Calculated properties

* Mg2GaSi (No. 38): r2SCAN DOS within ~0.2 eV of EF 0.164 states/eV per atom, average electron speed at the Fermi level 9.927 10⁵ m/s
* CdAl4P4Te (No. 160), +1% uniaxial strain along [11-20]: PBEsol E_strained − E_unstrained 0.693 meV per atom, uniaxial stress (tension positive) 0.979 GPa